Calculated properties

compound & method & remark & result \\
\hline
Pm-3m FeRh(100) on Fm-3m TiN(100), fit 2 & r2SCAN+rVV10 & - & work of separation per unit area 2.36 J m⁻²; minimum interfacial distance 2.18 Å; contact potential difference Φ(FeRh) − Φ(TiN) 1.50 eV \\
Im-3m Nb(110) on R-3m B6As(01-12) & r2SCAN+rVV10 & this method failed a lab check: work of separation & work of separation per unit area 3.98 J m⁻² \\
Fm-3m PrH2(111) on R-3m Bi2Te3(0001) & r2SCAN+rVV10 & this method failed a lab check: work of separation & work of separation per unit area 0.787 J m⁻² \\
monoclinic Bi$_2$O$_3$ (010)/hexagonal MoSe$_2$ (0001) interface & r2SCAN+rVV10 & - & work of separation per unit area 0.283 J m⁻²; minimum interfacial distance 3.12 Å; interface dipole Δ -0.140 eV \\
F-43m TiPtGe(100) on P-4m2 InGaP2(100) [zincblende (110)] & r2SCAN+rVV10 & - & work of separation per unit area 1.76 J m⁻²; minimum interfacial distance 2.41 Å; interface dipole Δ -0.517 eV \\
cubic Laves phase YRh$_2$ (100)/rhombohedral Sb (0001) interface & r2SCAN+rVV10 & - & work of separation per unit area 2.39 J m⁻²; minimum interfacial distance 2.54 Å; contact potential difference Φ(YRh$_2$) − Φ(Sb) -0.562 eV \\
C2/m CuAl(001) on Pnma NiSi(111) & r2SCAN+rVV10 & - & work of separation per unit area 3.25 J m⁻²; minimum interfacial distance 2.26 Å; contact potential difference Φ(CuAl) − Φ(NiSi) -0.0870 eV \\
orthorhombic Sr$_3$Sn$_2$O$_7$ (100)/cubic ZnSe (100) interface & r2SCAN+rVV10 & - & work of separation per unit area 1.02 J m⁻²; minimum interfacial distance 1.93 Å; interface dipole Δ -2.53 eV \\
tetragonal Sn (100)/Mn5Si3-type Ti$_5$Si$_3$ (10$\bar{1}$0) interface, fit 4 & r2SCAN+rVV10 & - & work of separation per unit area 3.00 J m⁻²; minimum interfacial distance 2.73 Å; contact potential difference Φ(Sn) − Φ(Ti$_5$Si$_3$) 0.457 eV \\
cubic LaH$_2$ (111)/cubic ZrRh$_3$ (111) interface, fit 4 & r2SCAN+rVV10 & - & work of separation per unit area 2.69 J m⁻²; minimum interfacial distance 1.70 Å; contact potential difference Φ(LaH$_2$) − Φ(ZrRh$_3$) -2.08 eV \\
orthorhombic TiSi (001)/wurtzite-stannite Cu$_2$CdSiS$_4$ (010) interface & r2SCAN+rVV10 & this method failed a lab check: work of separation & work of separation per unit area 1.49 J m⁻² \\
rhombohedral Sb (0001)/layered LiNbO$_2$ (0001) interface & r2SCAN+rVV10 & this method failed a lab check: work of separation & work of separation per unit area 0.595 J m⁻² \\
F-43m InSb(100) on Fm-3m Xe(100) & r2SCAN+rVV10 & - & work of separation per unit area 0.114 J m⁻²; minimum interfacial distance 4.04 Å; interface dipole Δ 0.200 eV \\
NaCl-type LiI (100)/tetragonal Ba$_2$SnO$_4$ (001) interface & r2SCAN+rVV10 & - & work of separation per unit area 0.670 J m⁻²; minimum interfacial distance 1.97 Å; interface dipole Δ 3.54 eV \\
Pm-3m MgAg(100) on R-3c Ga2O3(01-12) & r2SCAN+rVV10 & this method failed a lab check: work of separation & work of separation per unit area 1.83 J m⁻² \\
In (101) in contact with NaTaO$_3$ (120) & r2SCAN+rVV10 & this method failed a lab check: a work of adhesion's change between two substrates & interface separation energy 0.360 J m⁻²; W$_{ad}$ (capped at 2γ_metal) 0.357 J m⁻²; equilibrium contact angle 108 degrees \\